{"formula": "Au3InSbBi", "sg": "No. 11", "xc": "PET-OMat-S (machine-learned potential)", "atomic volume [Å³/atom]": 24.0}
{"formula": "MgSnAt4", "sg": "No. 12", "case": "2D sheet, layer count 1", "xc": "r2SCAN+rVV10", "CBM depth below vacuum [eV]": 3.35}
{"formula": "ordered Mg0.75Zn0.25O", "sg": "No. 160", "case": "Ag_Mg center (site 2 of 6), 16.7% Ag-doped", "xc": "PBEsol", "net μ_spin per cell [μB]": 1, "highest spin magnetic moment among all atomic sites [μB]": 0.379}
{"formula": "TiNi4Cu3", "sg": "No. 69", "xc": "r²SCAN", "DOS within ~0.4 eV of E_F [states/eV per atom]": 0.618}
{"formula": "LiMgAs", "sg": "F-43m", "xc": "r²SCAN", "K_0 [GPa]": 50}
{"formula": "Ca3Mg2In2", "sg": "No. 71", "xc": "SevenNet-0 (machine-learned potential)", "atomic volume [Å³/atom]": 29.2}
{"formula": "In6GaPAs6", "sg": "No. 44", "case": "neutral V_As center (site 6 of 6), 28-atom simulation cell, with respect to the elemental phases", "xc": "PET-MAD-S 1.6 (machine-learned potential)", "E_form [eV]": 2.35}
{"formula": "Ga4BNP4", "sg": "No. 8", "xc": "r²SCAN", "hole effective mass m_h* harmonically averaged over directions [m_e]": 0.252}
{"formula": "La14InSn", "sg": "No. 123", "case": "neutral In_i center, 32-atom supercell", "xc": "r²SCAN", "greatest distance moved by any host atom [Å]": 1.345}
{"formula": "Zr2Cu2SiGeAs2", "sg": "No. 115", "xc": "r²SCAN", "ρ [g/cm^3]": 7.080, "mean distance to the closest neighbouring atom [Å]": 2.598, "Ge–neighbour distance averaged over the 8 closest atoms [Å]": 2.722, "Si–neighbour distance averaged over the 8 closest atoms [Å]": 2.722}
{"formula": "HgZnSSe", "sg": "No. 6", "xc": "Stillinger-Weber (force field)", "lowest optical phonon frequency at Γ (imaginary shown as negative) [cm-1]": 56.73}
{"formula": "Mg2AgGaS4(100) slab", "sg": "No. 121", "case": "14.2-Å-thick slab", "xc": "TASK", "CBM depth below vacuum [eV]": 3.81}
{"formula": "Ca2NiCuSn4(110) slab", "sg": "No. 38", "case": "7.8-Å-thick slab", "xc": "r²SCAN", "DOS within ~0.2 eV of E_F [states/eV per atom]": 0.603}
{"formula": "Hf2Ta2C3", "sg": "No. 2", "case": "neutral Hf_i center, 35-atom supercell", "xc": "HSE12s", "DOS within ~0.4 eV of E_F [states/eV per atom]": 0.258}
{"formula": "Nb7Rh6(10-11) slab", "sg": "No. 166", "case": "4.4-Å-thick slab", "xc": "r2SCAN+SOC", "calculated electronic band gap [eV]": 0.00}
{"formula": "Al12Si(001) slab", "sg": "No. 204", "case": "7.6-Å-thick slab", "xc": "PBEsol", "work function φ [eV]": 4.16}
{"formula": "CdAs2(001) slab", "sg": "No. 92", "case": "15.5-Å-thick slab", "xc": "r²SCAN", "CBM depth below vacuum [eV]": 3.36}
{"formula": "MgCu2SnTe4", "sg": "No. 121", "case": "Pb_Sn center, 1 in every 4 substituted", "xc": "r2SCAN+rVV10", "substitution energy E_sub [eV]": 0.40}
{"formula": "Sr2TeBr2", "sg": "No. 166", "case": "2D sheet, 2 monolayers", "xc": "rVV10", "calculated electronic band gap [eV]": 2.73}
{"formula": "V5S4", "sg": "No. 87", "case": "C_S center, 1 in every 12 substituted", "xc": "HSE06", "substitution energy E_sub [eV]": 2.29}
{"formula": "ZnAl3(110) slab", "sg": "No. 123", "case": "6.0-Å-thick slab", "xc": "rMS-RPBEl", "DOS within ~0.2 eV of E_F [states/eV per atom]": 0.499}
{"formula": "ordered Ta0.5Nb0.5Pt7", "sg": "No. 123", "case": "neutral V_Pt center (site 5 of 5), 32-atom supercell", "xc": "r²SCAN", "average outward relaxation of the first-neighbor shell around the defect [Å]": -0.064, "greatest distance moved by any host atom [Å]": 0.089}
{"formula": "9R Li(0001) slab", "case": "7.4-Å-thick slab", "xc": "TASK", "work function φ [eV]": 3.26, "experiment": "Li (phase not stated): work function 2.9 eV (polycrystal, flagged as not well substantiated, field emission)"}
{"formula": "Mg2HfO4(100) slab", "sg": "No. 12", "case": "5.3-Å-thick slab", "xc": "rev-vdW-DF2", "CBM depth below vacuum [eV]": 2.42}